First-principles data

Compound	Symmetry	Case	experimental value	Method	Result
NaBiO2	P4mm	-	-	DFT-PBEsol	theoretical density 7.160 g cm⁻³; nearest-neighbor distance averaged over all atoms 2.237 angstrom; unit-cell parameter a 4.108 angstrom; c 3.627 angstrom; mean distance d_avg of the 4 nearest atoms from the Na site 2.275 angstrom
H2O	P42nm	uniaxially strained by +3.6% along [001]	unstrained H2O (ice, P63/mmc): optical gap 7.4 eV (ultraviolet absorption edge)	DFT-HSE06	computed electronic band gap 7.5 eV
Fe2PtNi	Cmmm	(010) in-plane biaxial strain of +3%	-	EAM (force field)	average volume per atom 12 Å³ per atom
RbBiF6	R-3	-	-	DFT-PBEsol	static dielectric constant 7
Li2VO3	Cc	-	-	DFT-PBE	theoretical density 3.676 g cm⁻³; nearest-neighbor distance averaged over all atoms 1.966 angstrom; unit-cell parameter a 5.196 angstrom; unit-cell edge length b 8.496 angstrom; c 5.023 angstrom; angle β between the conventional lattice vectors a and c 113.2 °
RhCo6Ni5	P3m1	uniaxially strained by +0.8% along [0001]	-	DFT-PBE	total magnetic moment per atom 1.2 Bohr magnetons per atom
Y2Si3As4O3	P-421m	-	-	SevenNet-0 (machine-learned potential)	E_f -1.3 eV/atom
A-type Y2O3	P-3m1	-	Y2O3 (Ia-3): bulk modulus 145 GPa	PET-OMat-S+D3(BJ) (machine-learned potential)	bulk modulus K 146 GPa